Calculated properties

Crystal, Method, Remark, I-Si bond length in the transition state (breaking bond) [angstrom], "abs(ν_imag) at the TS, rigid slab [cm-1]", net charge on the adsorbate at the saddle point (Bader partitioning) [e], Zero-point energy correction to the forward activation energy [eV]
the reaction SiH2I2* → SiH2I* + I* on Cu(111), rev-vdW-DF2, it probably has a faster way to split, 3.35, 24, -0.27, -0.01
reaction SiHI2* → SiHI* + I* on Si-terminated ZrSi2(021) (axes c < a < b), rev-vdW-DF2, -, 3.03, 19, -0.67, -0.03